DFT results

At the transition-state theory on rev-vdW-DF2//r²SCAN+rVV10 level, the reaction CoCp(CO)2 → Co(C5H5)(CO)* + CO (CoCp(CO)2 = dicarbonyl(cyclopentadienyl)cobalt) at a full inhibitor layer of bis(dimethylamino)dimethylsilane (bound by SiMe2(NMe2)2 + H* → SiC4H12N* + C2H7N; 2.1 per nm²), less one molecule per cell, on amorphous SiO2 with 4.1 OH/nm² (1.45 nm² surface unit cell, gas-phase pressure of 10 Pa) (remark: not checked against measurements; one patch of a glass that a learned potential made; the reference layer relaxed to a lower form; the slab has a lower form; with estimated vibrations) shows a common logarithm of the net per-site reaction rate in s⁻¹ at 150 °C, competition from other reactions ignored of -20.1, a common logarithm of the net per-site reaction rate in s⁻¹ at 250 °C, competition from other reactions ignored of -16.2 and a common logarithm of the net per-site reaction rate in s⁻¹ at 350 °C, competition from other reactions ignored of -13.6.
At the transition-state theory on rev-vdW-DF2//r²SCAN+rVV10 level, the reaction O-H* + LaCp3 → O-La(C5H5)2* + CpH (LaCp3 = tris(cyclopentadienyl)lanthanum) at a full inhibitor layer of butanethiol (bound by BuSH + OH* → C4H9S* + H2O; 3.3 per nm²) on amorphous HfO2 with 6.7 OH/nm² (1.19 nm² surface unit cell, gas-phase pressure of 10 Pa) (remark: not checked against measurements; one patch of a glass that a learned potential made; the inhibitors move aside, over an unknown barrier; with estimated vibrations) shows a common logarithm of the net per-site reaction rate in s⁻¹ at 150 °C, competition from other reactions ignored of -11.0, a common logarithm of the net per-site reaction rate in s⁻¹ at 250 °C, competition from other reactions ignored of -9.4 and a common logarithm of the net per-site reaction rate in s⁻¹ at 350 °C, competition from other reactions ignored of -8.2.